First-principles data

According to G0W0+BSE, cubic perovskite potassium cadmium fluoride has a median energy of the optical transitions of 13.28 eV. At the r²SCAN level, bismuth trifluoride (space group P6₃/mmc) (at 10 GPa) shows a median energy of the optical transitions of 8.732 eV. At the r²SCAN level, Ca₂Ga₂O₅ (space group Ima2) (+2.4% [010] uniaxial strain) shows a median energy of the optical transitions of 9.559 eV, an energy relative to the unstrained cell of 3.674 meV/atom and a uniaxial stress, positive in tension of 4.192 GPa. According to HSE06, Lu₄Si₃GeO₁₄ (space group R3̄m) (remark: doubtful: two programs disagree under PBEsol) has a median energy of the optical transitions of 13.18 eV. According to rev-vdW-DF2, Cs2HfBr5I (space group I4mm) has a median energy of the optical transitions of 7.197 eV and a hole mass (harmonic mean over directions) of 0.856 m_e. According to rev-vdW-DF2, HgPbS (space group P3m1) has a median energy of the optical transitions of 2.713 eV. At the r²SCAN level, CaTiP2O8 (space group C2/m) (+2.4% biaxial strain in the (100) plane) shows a median energy of the optical transitions of 9.074 eV, an energy relative to the unstrained cell of 8.043 meV/atom and a mean in-plane stress, positive in tension of 4.619 GPa. According to LAK, Pb₆S₂SeTe₃ (space group C2/m) has a median energy of the optical transitions of 2.766 eV. According to rev-vdW-DF2, sulfur dioxide (space group Aea2) has a median energy of the optical transitions of 8.477 eV. According to r²SCAN, CaSiF6 (space group R-3) (+2% uniaxial strain along [0001], other dimensions held) (remark: doubtful: it relaxed to a cell whose proportions differ from the given one's by over 8%) has a median energy of the optical transitions of 18.23 eV, an energy relative to the unstrained cell of 0.262 meV/atom and a uniaxial stress, positive in tension of 1.137 GPa. At the G0W0+BSE level, Ba₂AgLiTe₂F₂ (space group P4̄m2) ([001]–[100] shear strain: +6.75%) shows a median energy of the optical transitions of 6.079 eV. According to r²SCAN, BaCaAl₄O₈ (space group Pm) has a median energy of the optical transitions of 12.36 eV.